r²SCAN ΔSCF on r²SCAN+rVV10 geometries gives a surface In atom (bonded to 5 O; 1.5 Å below the adsorbate-free surface's top heavy atom) beside the adsorbed product of the step O-H* + MgCp2 → O-Mg(C5H5)* + CpH on (111) facet of In2O3 in the bixbyite structure, hydroxylated to 3.4 bridging OH per nm² (adsorption density 0.56 nm⁻²) (remark: its lab check passed, but had no case like this; its calibration, in a metal, may not carry over; the product may have lower forms) an EB(In 3d5/2) (adsorbate-free surface E_vac = 0, calibrated to one experimental line) of 448.75 eV.